Crystal	Space group	Functional	Remark	d ln M/d ln V	Hydrostatic bulk modulus [GPa]
TiCo4Ga3	#139	r2SCAN meta-GGA	-	2.16	177
Eu3Rh8B6	#69	r2SCAN meta-GGA	-	0.05	183
HoHg2	#191	r2SCAN meta-GGA	4f moments left out	-0.90	73.4
NiPtSnO6	#102	r2SCAN+U	-	3.26	159
Sc6Co5Cu	#71	r2SCAN meta-GGA	-	1.86	95.5
Ti6Sn5	#194	r2SCAN meta-GGA	-	6.58	111
Y4GeAs2	#122	r2SCAN meta-GGA	-	1.37	75.3
ZrFe6P4	P-6m2	r2SCAN meta-GGA	-	3.02	151
Ti5MoPt4	#123	r2SCAN meta-GGA	-	2.53	196
La12ScSn3	#123	r2SCAN meta-GGA	-	5.91	38.0
Mg3NiAg2	#123	r2SCAN meta-GGA	-	4.31	76.7
VFe4Ir	#12	r2SCAN meta-GGA	-	0.88	186
Cr4Al11	#2	r2SCAN meta-GGA	-	2.29	97.8
Ba6NiAg	P-31c	r2SCAN meta-GGA	-	0.44	11.7
CuMgIn4S8	#160	r2SCAN meta-GGA	-	0.05	75.0
Ti5Co6Ga	#71	r2SCAN meta-GGA	-	1.92	167
Pd4Au	#71	r2SCAN meta-GGA	-	0.67	177
FeIr2	C2/m	r2SCAN meta-GGA	-	0.91	279
MoMnNi2P4	#25	r2SCAN meta-GGA	-	3.28	163
Sc4Co3Ag	#123	r2SCAN meta-GGA	-	1.64	93.9
ScZr2Co3	#164	r2SCAN meta-GGA	-	1.55	126
Sc6PtSb2	P-62m	r2SCAN meta-GGA	-	0.51	81.9
Sc10Sn3Te3	#189	r2SCAN meta-GGA	-	2.09	72.9
La8IrPd2	#12	r2SCAN meta-GGA	-	1.59	29.4